Computed values

crystal; symmetry; case; method; elastic strain energy [meV/atom]; average in-plane normal stress (+ tensile, − compressive) [GPa]
As2Se3; P-3m1; +0.8% biaxial strain in the (0001) plane; r²SCAN+D3(BJ); 1.197; 1.019